Simulation summary

According to r2SCAN+rVV10, (Mg, Si) co-doped layered hexagonal AlN with 16.7% Mg and 16.7% Si on the cation sites, layers held flat (clamped to the wurtzite phase's (0001) plane at -3% biaxial strain, one quasi-random Al32Mg8Si8N48 cell) has a N effective coordination number of 3.3 and an average bond length of N of 1.769 Å. According to r2SCAN+rVV10, B3-type GaN with cation-site occupancies of 2.08% Li and 4.17% Si (stress-free, one quasi-random Ga45Si2LiN48 cell) has a N effective coordination number of 3.9 and an average bond length of N of 1.932 Å.